First-principles data

compound, system, theory, remark, result
"hydroxylated α-Al2O3(0001), with 15.3 bridging OH per nm²", "surface O atom (bonded to H and 2 Al, and to Al of the adsorbate; donating 2 H bonds to O; 0.1 Å above the adsorbate-free surface's top heavy atom) beside intact adsorbed Al(OMe)3, coverage 0.73 per nm²", PBEsol ΔSCF on r2SCAN+rVV10 geometries, "its lab check passed, but had no case like this", "core-level O 1s binding energy (from the vacuum level of the adsorbate-free surface, calibrated to one measured line) 536.76 eV; core-level O 1s binding-energy shift (relative to the substrate's own line) 2.42 eV"
"fluorinated wurtzite ZnO(10-10), with 11.9 F per nm²", "surface O atom (bonded to 3 Zn; 2.7 Å below the adsorbate-free surface's top heavy atom) beside intact adsorbed pyridine, coverage 0.75 per nm²", r2SCAN ΔSCF on r2SCAN+rVV10 geometries, "its lab check passed, but had no case like this; the surface is metastable, as it has a lower form; a bond of the surface opens", "core-level O 1s binding energy (from the vacuum level of the adsorbate-free surface, calibrated to one measured line) 536.55 eV; core-level O 1s binding-energy shift (relative to the substrate's own line) -0.63 eV; initial-state part of the O 1s shift (relative to the substrate's own line) -0.87 eV; final-state (screening) part of the O 1s shift (relative to the substrate's own line) 0.24 eV"